DFT results

[r²SCAN] sodium gadolinium ruthenium oxide (NaGd2RuO6) (space group P2_1/c): CBM effective mass = 5.10 m_0
[r²SCAN+rVV10] Pu2SbTe (space group P4/mmm): bare intraband plasma frequency ħω_p = 1.78 eV, lowest unscreened intraband plasma energy over electric-field directions = 1.40 eV, lowest volume plasmon energy E_p = 12.75 eV, solar absorptivity of the opaque material = 64 %, luminous transmittance of a 10 nm thick film = 44 %, hyperbolic spectral bandwidth Δ(ħω) = 0.00 eV